First-principles data

Crystal, Symmetry, Case, Theory, Remark, Result
ordered CsLaTe₀.₅Se₁.₅, P3m1, -, PBEsol, -, hole mass (harmonic mean over directions) 0.704 m_e; shear modulus (Hill average) 17.37 GPa; Young's modulus (Hill average) 44.16 GPa; elastic constant C11 54.59 GPa; elastic constant C12 21.63 GPa
C₁₄H₂₄Sn₂, C2/m, in the unit cell of C₁₄H₂₄Ge₂, r²SCAN+D3(BJ), doubtful, hole mass (harmonic mean over directions) 2.216 m_e
Sc₂CF₂, R-3m, +2.25% shear deformation between [11-20] and [0001], rev-vdW-DF2, doubtful, hole mass (harmonic mean over directions) 1.069 m_e
AlSc₄AgSe₈, P-42m, -, r²SCAN, -, hole mass (harmonic mean over directions) 1.183 m_e
Be₅Cd₂S₇, R3m, -, r²SCAN, -, hole mass (harmonic mean over directions) 0.779 m_e
SnPbS₂, Amm2, "+1% (001) biaxial strain, out-of-plane dimension fixed", HSE06, doubtful, hole mass (harmonic mean over directions) 0.224 m_e
ordered Cd₀.₂Zn₀.₈S₀.₄Se₀.₆, R3m, ε_biax = -2.4% in the (0001) plane, PBEsol, -, "hole mass (harmonic mean over directions) 0.267 m_e; energy relative to the unstrained cell 10.84 meV/atom; mean in-plane stress, positive in tension -3.196 GPa"
CsGeO₆Cl, P312, -, LDA, doubtful, hole mass (harmonic mean over directions) 4.614 m_e
WMgZn₂O₆, P2₁/c, -, r²SCAN, doubtful, hole mass (harmonic mean over directions) 1.611 m_e
BaBi2Sc2Se7, R32, -, r²SCAN, -, hole mass (harmonic mean over directions) 3.057 m_e
ordered YSc₀.₅In₀.₅N₂, I-4m2, -, AM05, -, hole mass (harmonic mean over directions) 0.420 m_e; median energy of the optical transitions 4.246 eV
V₂Pd₃S₈, P-3m1, -, r²SCAN+SOC, -, hole mass (harmonic mean over directions) 1.151 m_e
H₃Te₂, P1, -, rev-vdW-DF2, -, hole mass (harmonic mean over directions) 0.390 m_e; shear modulus (Hill average) 5.43 GPa; Young's modulus (Hill average) 13.56 GPa; Poisson's ratio (Hill average) 0.249
ZnSrSSe, R3m, -, PBEsol, -, hole mass (harmonic mean over directions) 0.381 m_e
GeP₄S₇, P-3m1, -, LDA, doubtful, hole mass (harmonic mean over directions) 0.475 m_e
ordered Ba₁.₅Sr₀.₅GeO₃, P-3m1, -, EV93, -, hole mass (harmonic mean over directions) 1.145 m_e
TlSbF6, R-3, on the lattice of TlUF6, r²SCAN, -, hole mass (harmonic mean over directions) 3.366 m_e
AlCr₂LuO₆, R3, -, PBEsol, doubtful, hole mass (harmonic mean over directions) 4.129 m_e
SnPb₂S₃, Amm2, -, r²SCAN, doubtful, hole mass (harmonic mean over directions) 0.374 m_e
As2SSe2, R-3m, +1.2% uniaxial strain along [11-20], TM, doubtful, hole mass (harmonic mean over directions) 0.377 m_e
CuSiAsS, R3m, -, LAK, -, hole mass (harmonic mean over directions) 0.452 m_e; median energy of the optical transitions 4.524 eV
Zn₅Cd₂Te₇, R3m, -, r²SCAN, -, hole mass (harmonic mean over directions) 0.261 m_e
C₄H₁₀Br₂CuN₁₀, P-1, at 2 GPa, HSE06+D3(BJ), doubtful, hole mass (harmonic mean over directions) 2.276 m_e
fergusonite lanthanum orthoniobate, -, +0.75% shear deformation between [100] and [010], r²SCAN+D3(BJ)-ATM+SOC, -, hole mass (harmonic mean over directions) 1.838 m_e
SrBi2O6, P-31m, -, MS-PBEl, -, hole mass (harmonic mean over directions) 4.317 m_e
C₁₆H₆S₆, C2/c, at 3 GPa, rVV10, -, hole mass (harmonic mean over directions) 0.971 m_e
Sn3SiS4Se4, P2/m, +1.5% biaxial strain in the (100) plane, rev-vdW-DF2, -, "hole mass (harmonic mean over directions) 0.755 m_e; energy relative to the unstrained cell 4.369 meV/atom; mean in-plane stress, positive in tension 1.957 GPa"
MnS (manganese monosulfide), P4₂/mnm, at 10 GPa, r²SCAN, doubtful: the gap is so narrow that the bands may be inverted, hole mass (harmonic mean over directions) 0.585 m_e
RbBrCl2, R-3m, -, rSCAN, -, hole mass (harmonic mean over directions) 2.258 m_e
RhTiLiGe, F-43m, in the unit cell of LiHfRhGe, PBEsol, doubtful, hole mass (harmonic mean over directions) 0.980 m_e
FeLa₂LiO₆, R-3, +0.75% [0001] uniaxial strain, LDA+U, not the ground state; doubtful, hole mass (harmonic mean over directions) 1.506 m_e
C₂₄H₁₆, P2₁, -, rVV10, doubtful, hole mass (harmonic mean over directions) 3.622 m_e